We ran r²SCAN on Cr3Mn2ZnSi9 (C2) and found that its mean atomic volume is 11.6 Å³/atom. When HoPd5Ge (P4/mmm) is calculated with PBEsol, Reuss's bound at 300 K, the PBEsol Reuss bulk modulus K_R at 300 K is 152.1 GPa.